First-principles data

Crystal & Space group & Theory & Result \\
\hline
Cs2ZrMo3O12 & C2/c & hybrid DFT (HSE06) & electronic dielectric constant 2.91; index of refraction 1.71; optical anisotropy Δn 0.065; normal-incidence reflectivity from ε∞ 0.068; αel 33.0 Å³ per formula unit \\
C18H18CoN4O6 & P-1, No. 2 & r2SCAN+rVV10 and HSE06 & electronic dielectric constant 2.80; ionic dielectric constant ε_ion 0.88; index of refraction 1.67; optical anisotropy Δn 0.262; normal-incidence reflectivity from ε∞ 0.064; αel 39.2 Å³ per formula unit \\
C9H20Br5N & I-4 & r2SCAN and r2SCAN+rVV10 & electronic dielectric constant 3.14; ionic dielectric constant ε_ion 1.46; index of refraction 1.77; optical anisotropy Δn 0.048; normal-incidence reflectivity from ε∞ 0.077; αel 39.6 Å³ per formula unit \\
Zn2VIO7 & Pc, No. 7 & hybrid DFT (HSE06) & electronic dielectric constant 3.98; index of refraction 2.00; optical anisotropy Δn 0.151; normal-incidence reflectivity from ε∞ 0.110; αel 17.0 Å³ per formula unit \\